First-principles data

| compound | symmetry | system | method | remark | DOS near E_F (about ±0.2 eV) [states/eV per atom] |
|---|---|---|---|---|---|
| ZrSi3C2Ge2 | P3m1, trigonal | - | PBEsol | doubtful | 0.130 |
| AlBNSb | P3m1 | at 5 GPa | PBEsol+SOC | - | 0.105 |